| compound | symmetry | case | theory | remark | result |
|---|---|---|---|---|---|
| MgAl2O4 glass | - | one Ne atom, lowest-energy interstitial site of one cell, centre 2.49 Å from the nearest pristine host atom, shortest contact with the host Ne···Mg 2.50 Å | r²SCAN+rVV10 | not checked against measurements; a learned potential made the glass | solution energy (from the free gas, negative if bound) 0.02 eV; zero-point correction to the solution energy 0.03 eV |
| dimolybdenum carbide | Pbcn | Be substituting for Mo | optB86b-vdW on r²SCAN geometries | not checked against measurements | solution energy (against bulk Be and bulk Mo) 1.29 eV |
| trimolybdenum silicide | Pm-3n | Fe substituting for Mo, chemical potentials bounded by the elemental phases or spontaneous vacancy formation, competing compounds not considered | RPBE on r²SCAN geometries | not checked against measurements | solution energy (Mo-rich, Fe from bulk Fe) 0.84 eV; solution energy (Si-rich, Fe from bulk Fe) 0.44 eV |
| iridium monosilicide | Pnma | In interstitial | RPBE on r²SCAN geometries | not checked against measurements; it pushes an atom of Ir off its site | solution energy (against bulk In) 2.79 eV |
| OsAl | Pm-3m | W on Al's site | RPBE on r²SCAN geometries | not checked against measurements | solution energy (against bulk W and bulk Al) 0.13 eV |
| Fe interstitial in carbon-doped oxide (SiCOH) with CH3:Si = 2:3 | - | q = +1, EF = Eg/2 above the VBM, average of the lowest-energy sites of all cells | r²SCAN+rVV10 on r²SCAN geometries | not checked against measurements; the glass is a bond-switching model | solution energy (against bulk Fe) 2.94 eV; solution energy (against a free Fe atom) -1.95 eV |
| trinickel aluminide | Pm-3m | Br bound to the Ni vacancy, relative to the vacancy-free host, Br adjacent to 8 Ni and 4 Al, HBr as Br source and H2 as by-product, pure Ni as reservoir for the removed Ni | r²SCAN+rVV10 on rescaled r²SCAN geometries | not checked against measurements; run without spin, though r2SCAN would give the crystal moments | solution energy (without zero-point energy) 3.21 eV; solution energy (with zero-point energy from r2SCAN) 3.21 eV |
| amorphous Ru50Ti50 with one added In atom | - | starting positions at the largest voids, after relaxation, mean over sites | RPBE on r²SCAN geometries | not checked against measurements; a learned potential made the glass | solution energy (against bulk In) 0.36 eV |
| ruthenium monosilicide | Pm-3m | Cu substituting for Si, chemical potentials bounded by the elemental phases or spontaneous vacancy formation, competing compounds not considered | RPBE on r²SCAN geometries | not checked against measurements; may not be converged with the cell's size | solution energy (Ru-rich, Cu from bulk Cu) 0.29 eV; solution energy (Si-rich, Cu from bulk Cu) 0.76 eV |
| titanium disilicide | Cmcm | Li interstitial | PBEsol on r²SCAN geometries | not checked against measurements | solution energy (against bulk Li) 2.06 eV |
| vanadium nitride | P-6m2 | Ag substituting for vanadium, chemical potentials bounded by the elemental phases or spontaneous vacancy formation, competing compounds not considered | optB86b-vdW on r²SCAN geometries | not checked against measurements | solution energy (V-rich, Ag from bulk Ag) 6.79 eV; solution energy (N-rich, Ag from bulk Ag) 4.06 eV |
| scandium trialuminide | Pm-3m | Cd substituting for Sc, chemical potentials bounded by the elemental phases or spontaneous vacancy formation, competing compounds not considered | PBEsol on r²SCAN geometries | not checked against measurements | solution energy (Al-rich, Cd from bulk Cd) 1.37 eV; solution energy (Sc-rich, Cd from bulk Cd) 3.27 eV |
| amorphous MoN with one added Re atom | - | starting positions at the largest voids, after relaxation, mean over sites | r2SCAN meta-GGA | not checked against measurements; a learned potential made the glass; the glass settled further at some sites | solution energy (against bulk Re) 1.10 eV |
| tungsten disilicide | I4/mmm | Cd substituting for Si | optB86b-vdW on r²SCAN geometries | not checked against measurements; may not be converged with the cell's size | solution energy (against bulk Cd and bulk Si) 2.49 eV |
| an extra Y atom in organosilicate glass (SiCOH) with one methyl group to three Si | - | charge +1, Fermi level at mid-gap, mean over cells' lowest sites | r2SCAN meta-GGA | not checked against measurements; the glass is a bond-switching model | solution energy (against bulk Y) -0.92 eV; solution energy (against a free Y atom) -5.03 eV |
| AlTi2N | P63/mmc | Mn interstitial | RPBE on r²SCAN geometries | not checked against measurements | solution energy (against bulk Mn) 2.33 eV |
| purple plague | Fm-3m | Zr substituting for Au, chemical potentials bounded by the elemental phases or spontaneous vacancy formation, competing compounds not considered | optB86b-vdW on r²SCAN geometries | not checked against measurements | solution energy (Au-rich, Zr from bulk Zr) 3.31 eV; solution energy (Al-rich, Zr from bulk Zr) 1.99 eV |
| MoP | P-6m2 | Si on P's site | r2SCAN meta-GGA | not checked against measurements | solution energy (against bulk Si and bulk P) 0.80 eV |
| amorphous HfO2 with one added Ag atom | - | q = -1, EF = Eg/2 above the VBM, average of the lowest-energy sites of all cells | PBEsol on r²SCAN geometries | not checked against measurements; a learned potential made the glass; an electronic state is unsure; the glass settled further in some cells | solution energy (against bulk Ag) 2.88 eV; solution energy (against a free Ag atom) -0.20 eV |
| Ti2AlC | P63/mmc | Ge on Ti's site | r2SCAN meta-GGA | not checked against measurements | solution energy (against bulk Ge and bulk Ti) 3.96 eV |
| ditungsten nitride | I41/amd | Co substituting for W | PBEsol on r²SCAN geometries | not checked against measurements; the host's order may not be its lowest | solution energy (against bulk Co and bulk W) 0.10 eV |
| Ta4N5 | I4/m | K interstitial | PBEsol on r²SCAN geometries | not checked against measurements | solution energy (against bulk K) 4.01 eV |
| amorphous La2O3 with one added In atom | - | q = +3, EF = Eg/2 above the VBM, average of the lowest-energy sites of all cells | PBEsol on r²SCAN geometries | not checked against measurements; a learned potential made the glass; the glass settled further in some cells; this method may prefer other sites | solution energy (against bulk In) 0.34 eV; solution energy (against a free In atom) -2.39 eV |
| V2AlC | P63/mmc | interstitial Pd | optB86b-vdW on r²SCAN geometries | not checked against measurements | solution energy (against bulk Pd) 1.94 eV |